GGA-PBEsol gives GaAlSTeSe (P1, triclinic) an enthalpy of formation of -0.60 eV atom⁻¹.

DFT-LDA gives a (11-20) surface slab of CoPt2Ni2Si4 (about 8 Å thick) a WF of 5.01 eV.

GGA-PBEsol predicts that La4SnPbGe4 (P4/m) has a density of states within about 0.4 eV of the Fermi energy of 0.453 states/eV per atom and an energy of mixing ΔE_mix (reference states: La2SnGe2 and La2PbGe2, both in space group P4/mbm) of 1.401 meV per atom.

HSE06 hybrid DFT predicts that a (0001) slab of V4W (R-3m, rhombohedral) (13.0 Å film) has a theoretical E_gap of 0.00 eV.

rev-vdW-DF2 predicts that Y2PoTe (P4/mmm) has a volume per atom of 30.4 Å³/atom.

r2SCAN+D3(BJ)-ATM+SOC predicts that Sr substituting for Cs in CsRbAs3 (Fmmm) (1 in 6) (remark: doubtful: it includes the strain energy of another functional's geometry) has a substitution energy of 0.34 eV.

r2SCAN+rVV10+SOC gives CoGa5 (I4/mcm, tetragonal) a density of states within about 0.4 eV of the Fermi energy of 0.325 states/eV per atom.

r2SCAN meta-GGA predicts that a neutral Ag vacancy (next to 8 Ag and 4 In) in Ag12In3Sn (Fmmm) (32-atom cell, from the pure elements) has a formation energy of 0.60 eV.

PET-OMat-S (machine-learned potential) gives the Fe_{Si} defect in BaSi2 (barium silicide) (P6/mmm, hexagonal) (1 in 24) a substitution energy of 0.25 eV.

HSE06 hybrid DFT gives the S_{O} defect (3-fold site) in Gd7O12 (R-3, rhombohedral) (1 in 24) a theoretical maximum bandgap in the neighbourhood of the Fermi energy of 4.584 eV, a theoretical ε(lowest unoccupied) − ε(highest occupied) of 4.584 eV, a net μ_spin per cell of 98 μB and a largest local spin magnetic moment μ_spin of 6.933 μB.

r2SCAN meta-GGA gives a (1 0 0) slab of ordered Cd0.2Zn0.8Se0.8Te0.2 (I-4m2, tetragonal) (8.2 Å film) a valence band maximum below the vacuum level of 5.66 eV.

GGA-PBEsol predicts that Hg substituting for In in Pd7In (Fm-3m) (1 in 4) has a density of states within about 0.4 eV of the Fermi energy of 1.207 states/eV per atom.